Calculated properties

A surface N atom (bonded to 4 Ta, and to Ta of the adsorbate; 0.4 Å above the adsorbate-free surface's top heavy atom) beside intact adsorbed Ta(NMe2)5 on bare cubic TaN(100), distorted (coverage 0.65 per nm²) was studied in r2SCAN+rVV10 (remark: the thin slab distorts; the surface is metastable, as it has a lower form; partly dissociated, with a bond stretched by over 18%), where its smallest bonded N–Ta distance equals 2.18 Å, its maximum N–Ta bond length equals 2.36 Å and its d(N–Ta_ads) equals 2.09 Å.